tetragonal As1 Cd1 K1 in P4/nmm, neutral missing cadmium atom, Cd-rich
functional: r2SCAN+rVV10
E_form: 1.6 eV

KGd2CuSe4 in Cmcm, neutral Se vacancy, Se-rich
functional: r2SCAN+rVV10
E_form: 3.8 eV